Calculated properties

r2SCAN meta-GGA predicts that Si-terminated C54 TiSi2(010) with one adsorbed Cl atom per cell (cut with its top layer 0.72 Å above the next (Ti) layer, 163 Å² surface cell, with a the shortest axis and c the longest) (remark: the bare face reconstructs in this cell) has a mean Ti-Cl bond length at the interface with the substrate, added-atom bonds only of 2.26 Å.